Calculated properties

Within PW91, an atomically thin sheet of trigonal PtS2 (platinum disulfide) (space group P-3m1) (1 layer) (remark: doubtful: it includes the strain energy of another functional's geometry) is found to have a cleavage energy of -0.18 J/m².

The (100) surface of CaPd2As2 (space group I4/mmm) (4.4 Å film) was studied in PET-OMat-S (machine-learned potential), where its surface energy equals 0.63 J/m².

Within HSEsol, an atomically thin sheet of rhombohedral MnFeP2Te6 (space group R3) (2 layers) is found to have a magnetic moment of 0.34 μB per atom.

monoclinic BiSb5Se3Te6 (space group Cm) was studied in PBE+D3(BJ), where its formation energy equals -0.21 eV per atom.

Within rev-vdW-DF2, hexagonal TaWN2 (11-20) (space group P-6m2) (5.8 Å film) is found to have a work function of 4.77 eV.

Within SevenNet-l3i5 (machine-learned potential), Sc3In2N5 (space group C2/m) (remark: without LO-TO splitting) is found to have a highest zone-center phonon of 546 cm⁻¹.

Within GGA-PBE, WC-type molybdenum mononitride (11-20) (space group P-6m2) (4.3 Å film) is found to have a density of states within about 0.2 eV of the Fermi level of 0.748 states/eV per atom.

A neutral lead vacancy defect (Vac_Pb) (next to 4 Ge) in tetragonal GePb2 (space group I-4m2) (30-atom cell) was studied in GGA-PBEsol, where its density of states within about 0.4 eV of the Fermi level equals 0.442 states/eV per atom.